Ca3SnSe4 (space group Pm-3m) | vdW-DF3-opt2 (remark: doubtful) | energy of mixing from SnSe and CaSe in the Fm-3m structure: 0.788 meV/atom
CaSnSe2 (space group P4/mmm) | DFT (LDA) (remark: doubtful) | energy of mixing from SnSe and CaSe in the Fm-3m structure: -2.875 meV/atom